Bi3 Mn1 Pd12 [P4/mmm, no. 123]
functional: r²SCAN
ΔHf: -0.27 eV/atom